{"formula": "Mg-doped wurtzite ZnO with Mg on 33.3% of cation sites", "case": "(0001)-oriented film at 0% biaxial strain, single Zn32Mg16O48 special quasirandom structure", "xc": "r2SCAN+rVV10", "effective coordination number of Zn": 4.0, "mean bond length of Zn [Å]": 1.971, "effective coordination number of Mg": 4.0, "mean bond length of Mg [Å]": 1.960, "effective coordination number of O": 4.0, "mean bond length of O [Å]": 1.968}
{"formula": "wurtzite ZnO with Na on 8.33% of the cation sites and In on 8.33% of the cation sites", "case": "stress-free, one quasi-random Zn40Na4In4O48 cell", "xc": "r2SCAN+rVV10", "effective coordination number of Zn": 3.9, "mean bond length of Zn [Å]": 1.968, "effective coordination number of Na": 3.9, "mean bond length of Na [Å]": 2.207, "effective coordination number of In": 4.1, "mean bond length of In [Å]": 2.074}
{"formula": "B4 Zn0.67Mg0.33O with 6.25 uncompensated O vacancies per 100 O sites", "case": "0 GPa, Zn32Mg16O45 quasirandom supercell, single configuration", "xc": "r2SCAN+rVV10", "effective coordination number of Zn": 3.6, "mean bond length of Zn [Å]": 1.976, "effective coordination number of Mg": 4.0, "mean bond length of Mg [Å]": 1.956, "effective coordination number of O": 4.0, "mean bond length of O [Å]": 1.968}
{"formula": "beryllium-doped zinc blende ZnO, 50 at.% on the cation sublattice", "case": "0 GPa, Zn24Be24O48 quasirandom supercell, single configuration", "xc": "r2SCAN+rVV10", "effective coordination number of Zn": 4.0, "mean bond length of Zn [Å]": 1.944, "effective coordination number of Be": 3.9, "mean bond length of Be [Å]": 1.677, "effective coordination number of O": 3.3, "mean bond length of O [Å]": 1.753}